{"formula": "Ac₂Br₂Si", "sg": "P3̄m1, trigonal", "case": "sheet, 1-layer", "xc": "rVV10", "cleavage energy [J/m2]": 0.27}
{"formula": "Hf₃S₄Se₄V", "sg": "Pm, monoclinic", "case": "sheet, layer count 2", "xc": "r2SCAN+D3(BJ)", "cleavage energy [J/m2]": 0.38}